First-principles data

tantalum-doped rutile GeO₂ (P42/mnm), 2.08% Ge-site substitution, 7.5×10²⁰ cm⁻³, neutral dopants arranged periodically, fixed undoped r2SCAN cell, without spin-orbit interaction by LAK on r2SCAN geometries (remark: not checked against measurements; dopant states pin the Fermi level, so the carrier count is an estimate) -> mean energy of the second-lowest minority-spin Ta d level in the conduction band (above the valence band edge) 5.74 eV, bottom of the second-lowest minority-spin Ta d level in the conduction band (above the valence band edge) 5.68 eV, top of the second-lowest minority-spin Ta d level in the conduction band (above the valence band edge) 5.79 eV, filling of the second-lowest minority-spin Ta d level in the conduction band 0.0 %, share on Ta of the second-lowest minority-spin Ta d level in the conduction band 71 %